[DFT-PBEsol] FeRh2Al (space group P4/mmm): volume per atom = 13.0 Å^3/atom
[AM05] Au4Ge (space group I4/m, #87) (remark: doubtful: it includes the strain energy of another functional's geometry): formation enthalpy = 0.03 eV/atom
[r2SCAN+rVV10] Pd2CuSn (space group P4/mmm): calculated band gap = 0.00 eV
[SevenNet-0+D3(BJ) (machine-learned potential)] ordered Hf0.75Zr0.25O2 (space group Cc, #9): bulk elastic modulus = 192 GPa